Calculated properties

- Fe4Pd2Pt3 in C2/m, No. 12: PBEsol ΔE_f -0.13 eV per atom